Task: estimate the r2SCAN result for Pd substituting for Y in Y2C3N6 (space group P-1) (1 in 6).
Answer: unit cell dimension a 3.727 Å, b 5.232 Å, unit-cell parameter c 7.426 Å, average nearest-neighbor distance at the 7-coordinate dopant site 2.348 Å and lattice volume change on a per-atom basis -1.083 %